Ga₂NiSc (Cmcm), (010) facet, 9.5 Å thick by HSE → calculated energy band gap 0.00 eV
YSc3Al4N8 (Cm) by r²SCAN → ΔH_f -1.61 eV per atom
Pb₆SSe₅ (C2/m) by r²SCAN → average volume per atom 29.0 Å³ per atom
Ag₄Au₅Pt (P4/mmm) by EAM (force field) (remark: without LO-TO splitting) → highest phonon wavenumber at q = 0 (without LO–TO splitting) 155 cm⁻¹
N₄NbTa₂Zr (P4mm), tin dopant on a zirconium site, site fraction 1/4 by HSE (remark: doubtful: the cell isn't fully relaxed) → electronic DOS in a window of about ±0.4 eV centered on the Fermi energy 0.290 states/eV per atom
β-tungsten diphosphide, antimony dopant on a tungsten site, site fraction 1/12 by GGA-PBEsol → electronic DOS in a window of about ±0.4 eV centered on the Fermi energy 0.250 states/eV per atom
Y2PdGa (P21/m) by HSE (remark: doubtful: the k-mesh, or the interpolation on it, may be too coarse) → electronic DOS in a window of about ±0.4 eV centered on the Fermi energy 0.463 states/eV per atom
BiSbZr₆ (Pm3̄) by GGA-PBEsol → electronic DOS in a window of about ±0.4 eV centered on the Fermi energy 1.318 states/eV per atom
Al₂W₅ (R3̄m) by HSEsol → calculated energy band gap 0.00 eV
C₃Si₇ (Cm), aluminum dopant on a silicon site (site 4 of 7), site fraction 1/21 by SG4 → substitutional energy -0.02 eV
ordered Mg₀.₇₅Cd₀.₂₅O (Pmn2₁), gallium dopant on a magnesium site (site 1 of 2), site fraction 1/12 by LDA (remark: doubtful: it includes the strain energy of another functional's geometry) → substitutional energy 1.72 eV
In6Al2P5As3 (P1), Si substituting for Al (next to 2 As and 2 P), 1 in 4 by HSE → calculated largest eigenvalue gap in the neighborhood of the Fermi level 1.131 eV, calculated energy of the lowest unoccupied state relative to the highest occupied state 0.000 eV